TiS (titanium monosulphide) (P-6m2), (11-20) in-plane biaxial strain of +1.6% by PBEsol -> calculated band gap 0.00 eV